Simulation summary

formula & symmetry & case & method & remark & result \\
\hline
ordered W0.8Mo0.2(100) & I4/m, tetragonal & 3.5 Å thick & r2SCAN+rVV10 & - & surface energy 3.95 J/m² \\
Sr2PdO4(010) & Pbam, orthorhombic & 9.8 Å thick & hybrid DFT (HSE06) & - & calculated band gap 2.31 eV \\
Zn2ZrGe2(100) & Cmcm, orthorhombic & 7.6 Å thick & hybrid DFT (HSE06) & - & calculated band gap 0.00 eV \\
WMo & P4/nmm & (100) surface, 6.7 Å film & DFT (PBEsol) & - & density of states within about 0.2 eV of the Fermi level 0.867 states/eV per atom \\
CeMnNi4 & F-43m & Y substituting for Ce, 1 in 4 & TM & doubtful: it includes the strain energy of another functional's geometry & substitution energy 0.00 eV \\
Hf2ZrTiTe8 & - & neutral Te vacancy (next to 2 Hf and 1 Ti) in a sheet, 36-atom cell & r2SCAN+SOC & - & density of states within about 0.4 eV of the Fermi level 0.419 states/eV per atom \\
Rb2PtH6 & Fm-3m, cubic & Cs-for-Rb substitution, site fraction 1/16 & DFT (r2SCAN) & - & substitution energy 0.07 eV \\
Th3P4-type La3Te4 & - & Cl-for-Te substitution, site fraction 1/16 & hybrid DFT (HSE06) & - & density of states within about 0.4 eV of the Fermi level 0.550 states/eV per atom \\